Simulation summary

Cl₆KPuRb (No. 9) was studied in r²SCAN+U, where its ΔEf equals -2.19 eV/atom. Bi₂Cl₉Cs₃ (No. 164) was studied in r²SCAN+rVV10, where its ΔEf equals -1.79 eV/atom. Within r²SCAN, AgMgSn₂Sr (No. 119) is found to have a ΔEf of -0.47 eV/atom. BaTe₂Y (No. 160) was studied in r²SCAN+rVV10, where its ΔEf equals -1.77 eV/atom. Within r²SCAN, C₂GeNb₄P (No. 187) is found to have a ΔEf of -0.75 eV/atom. Nb₂Rh₃Zn (No. 123) was studied in r²SCAN, where its ΔEf equals -0.48 eV/atom. Within r²SCAN, Nd2NiGa12 (P4/nbm) is found to have a ΔEf of -0.45 eV/atom. LaPd2SbAs (P4/nmm) was studied in r²SCAN, where its ΔEf equals -1.01 eV/atom. AgCsTe₂ (No. 12) was studied in r²SCAN+rVV10, where its ΔEf equals -0.61 eV/atom. Within r²SCAN, YScSi (I4/mmm) is found to have a ΔEf of -0.74 eV/atom. InZr (No. 123) was studied in r²SCAN, where its ΔEf equals -0.43 eV/atom. Within r²SCAN, SrAu6Zn6 (Immm) is found to have a ΔEf of -0.35 eV/atom. Cl₈Pa₂S (No. 12) was studied in r²SCAN+rVV10, where its ΔEf equals -2.05 eV/atom. CaMg₆Y₃ (No. 11) was studied in r²SCAN, where its ΔEf equals -0.08 eV/atom. Nb8C2N (C2/m) was studied in r²SCAN, where its ΔEf equals -0.53 eV/atom. BaBiLaO₆Sr (No. 2) was studied in r²SCAN, where its ΔEf equals -2.59 eV/atom.